| compound | space group | case | method | remark | result |
|---|---|---|---|---|---|
| FePt₂Cu | P4/mmm, tetragonal | (1 1 1) face, top layer FePt₂Cu, then FePt₂Cu | r²SCAN | - | Δz of surface Pt (positive away from the slab center) -0.04 Å; Δz of surface Fe (positive away from the slab center) -0.04 Å; Δz of surface Cu (positive away from the slab center) 0.05 Å |
| alpha-quartz silica | - | S_O–Fᵢ complex | r²SCAN | - | metastable E(+/2+) - E_VBM -0.72 eV |
| Y₃Rh₃Ga₈ | Immm, orthorhombic | (1 0 0) face, top layer Y₃Rh₃Ga₈, then Y₃Rh₃Ga₈ | r²SCAN | - | mean in-plane tensile surface stress 2.0 N/m |
| Y₂.₅Zr₂.₅Si₃ | P6₃/mcm, hexagonal | random mixed crystal | r²SCAN | - | volume 21.7 Å³/atom |
| Ba2LaNbO6 | C2/m | F on O's site, site 4i at 0.27 0 0.2 | r2SCAN with HSE06 band edges | further charges may be stable | full width at half maximum of the emission band at 300 K for hole capture at charge 0 0.66 eV |
| θ-alumina | C2/m, monoclinic | Mg_Al–V_O complex | PBE0 | - | E(−/+) - E_VBM 4.15 eV |
| indium phosphide | - | diffusion of phosphorus-site arsenic via phosphorus vacancies, q = -1 | HSE06 | this method missed its lab check | migration barrier in all three dimensions 2.18 eV |
| cubic Laves phase YbRh₂ | - | (3 1 1) face, top layer Rh, then Yb | r²SCAN | - | electron work function 3.91 eV |
| Ba2TiO4 | P21/c | C on O's site, site 4e at 0.14 0.68 0.64, in the growth that favours it most | r2SCAN with HSE06 band edges | further charges may be stable | formation energy (charge -2, Fermi level at VBM) 11.18 eV |
| SrYF₅ | C2/c, monoclinic | point defect V_Y | r2SCAN with HSE06 band edges | - | unpaired-spin count for q = +2 1; unpaired-spin count for q = +1 0.00; unpaired-spin count for q = 0 1; unpaired-spin count for q = -1 2; unpaired-spin count for q = -2 1; unpaired-spin count for q = -3 0.00 |
| sodium peroxide | P-62m, hexagonal | (10-10) face, top layer Na, then 2 O, Na and Na₂O₂, from the bulk band edges | r²SCAN | - | IP 3.77 eV |
| wilhelmkleinite (ZnFe₂(AsO₄)₂(OH)₂) | - | (0 0 1) face, top layer O, then half a layer of Fe₂O₂ and AsO, from the bulk band edges | r2SCAN+U | - | IP 7.31 eV |